Calculations on Hf(N(CH3)2)(NH2)Cp adsorbed on Hf/N-terminated HfN(100) with rev-vdW-DF2 yield a shortest Hf–N bond length between adsorbate and surface of 2.24 Å, a shortest bond from adsorbate Hf to surface Hf of 3.18 Å, a shortest N–Hf bond length between adsorbate and surface of 2.23 Å, a longest intra-adsorbate Hf-N bond length of 2.29 Å, a C-N bond length of the adsorbed species of 1.47 Å and a longest intra-adsorbate Hf-C bond length of 2.52 Å.